Q: What does r2SCAN+rVV10 give for a (010) slab of Pt5NiGeSi2 (space group No. 38) (17.3 Å film)?
A: The work function is 5.22 eV.

Task: estimate the hybrid DFT (HSE06) result for a neutral missing Cl atom (VCl) (site 3 of 4) in Li3CuCl4 (space group No. 160) (32-atom cell).
Answer: theoretical gap between filled and empty levels 1.056 eV, net spin moment of the cell 1 μB and largest spin moment on one atom 0.014 μB